Computed values

Crystal; Space group; Case; Theory; Remark; Result
Ba2FeNbO6; P4/mmm; F substituting for O (next to 2 Fe), 8.33% F; HSE; not the ground state; "total spin moment per cell 9.222 μ_B; largest local magnetic moment (spin contribution) 4.037 μ_B"
SnGe3Se2Te2; P1, #1; Vac_Te^× (next to 5 Ge and 1 Sn), cell size N_atoms = 32; GGA-PBEsol; doubtful; "total spin moment per cell 0.167 μ_B; largest local magnetic moment (spin contribution) 0.017 μ_B"
ZnSnP2; P-4m2; neutral Sn vacancy, 32-atom cell; GGA-PBE; doubtful: the moment doesn't fit the electron count, so bands are partly filled on this k-mesh; "total spin moment per cell 0.666 μ_B; largest local magnetic moment (spin contribution) 0.065 μ_B"
K6Si2O7; P2_1/c, #14; H_i^×, cell size N_atoms = 30; GGA-PBEsol; -; "total spin moment per cell 0.944 μ_B; largest local magnetic moment (spin contribution) 0.052 μ_B"
diamond cubic Si; Fd-3m; Al substituting for Si, 1.85% Al; r²SCAN; doubtful; "total spin moment per cell 0.239 μ_B; largest local magnetic moment (spin contribution) 0.009 μ_B"
AlTlPAs; R3m, #160; Ti_Tl (next to 1 As and 3 P), 1 out of 8; DFT-LDA; -; "total spin moment per cell 0.922 μ_B; largest local magnetic moment (spin contribution) 0.728 μ_B"
SnSi5C6; P3m1, #156; B_C (site 2 of 6), 1 out of 24; GGA-PBE; doubtful; "total spin moment per cell 0.248 μ_B; largest local magnetic moment (spin contribution) 0.047 μ_B"
HfGeO4; Cmmm; Ag substituting for Ge, 1 in 4; GGA-PBE; doubtful; total spin moment per cell 1.031 μ_B